formula & symmetry & method & remark & energy of mixing from SnSi5Ge6 and SnSi5C6 in the Pm structure [meV/atom] \\
\hline
monoclinic SnSi$_5$Ge$_3$C$_3$ & Pm & PET-MAD-S 1.6 (machine-learned potential) & doubtful: the cell and its end members may not have kept one structure & 316.3 \\